Calculations on an O vacancy holding one H in amorphous In-W oxide (In:W = 14:1) with DFT-r2SCAN (remark: a learned potential made the glass; not checked against measurements; only 4 of 12 sites gave a value) yield a site-to-site variation (standard deviation) of the reaction energy per H, vacancy (q = 0) filled from H2 gas to give the filled vacancy (q = +1), Fermi level at CBM of 0.50 eV.